Crystal & Space group & Method & Remark & Mixing energy relative to ThSiSe and ThGeSe in the I4/mmm structure [meV per atom] \\
\hline
Th4Si3GeSe4 & C2/m & DFT-PBEsol & doubtful: the cell and its end members may not have kept one structure & 1.738 \\
GeSe$_{2}$SiTh$_{2}$ & Immm & rMS-RPBEl & doubtful: it includes the strain energy of another functional's geometry & 2.929 \\